Simulation summary

Crystal & Space group & Case & Method & Result \\
\hline
niobium vanadium boride (Nb₄VB₆) & No. 65 & - & PET-MAD-S 1.6 (machine-learned potential) & Hill shear modulus 183.6 GPa; Hill-averaged Young's modulus 431.7 GPa; Poisson's ratio (Voigt–Reuss–Hill average) 0.176; vL (polycrystal) 8.164 km s⁻¹; transverse acoustic velocity vT in polycrystalline form 5.119 km s⁻¹; Debye temperature from elastic constants 766.3 K \\
Ba2BiVN4 & P4mm & - & GGA-PBEsol & theoretical electronic band gap 0.00 eV \\
strontium tantalum oxide (Sr₂Ta₂O₇) & No. 36 & uniaxial [010] strain of +1.5% & r²SCAN & d_max from O to its first coordination shell 2.168 Å; mean transverse normal strain -0.253 % \\
PbZn₄S₃Se₂ & No. 160 & - & HSE & density 5.051 g/cm^3; mean nearest-neighbor separation 2.440 Å; a-axis lattice constant 3.974 Å; c 52.13 Å; avg. NN distance at the Pb site (4 neighbors) 2.827 Å \\